First-principles data

Task: estimate the r2SCAN+SOC result for the (001) surface of LaZn2In (Pmma) (7.7 Å film).
Answer: specific surface energy 0.6 J/m2

Q: What does vdW-DF-cx give for the (010) surface of Li2ZrO3 (Cmmm) (4.7 Å film)?
A: The E_vac − E_VBM is 5.7 eV.

Task: estimate the HSEsol+SOC result for the (10-10) surface of CuZn6Zr2 (P-3m1, no. 164) (thickness t = 9.3 Å) (remark: doubtful: it includes the strain energy of another functional's geometry).
Answer: specific surface energy 1.6 J/m2

Task: estimate the GGA-PBEsol result for the (11-20) surface of N2ScZr (R-3m, no. 166) (thickness t = 9.6 Å).
Answer: E_vac − E_F 2.6 eV